Calculated properties

With r2SCAN meta-GGA, we obtain for intermetallic Mg$_2$IrAg (Fm-3m, #225) a net moment of 0.00 μB/atom.
Calculations on sodium lithium scandium phosphide (Na$_2$LiScP$_2$) (Ibam, #72) with HSEsol yield a net moment of 0.00 μB/atom.
Calculations on platinum rhodium selenide (Pt$_2$RhSe$_6$) (P-31m, #162) with r2SCAN meta-GGA yield a net moment of 0.00 μB/atom.
Calculations on RbOH·H$_2$O (Cmc2$_1$, #36) with r2SCAN meta-GGA yield a net moment of 0.00 μB/atom.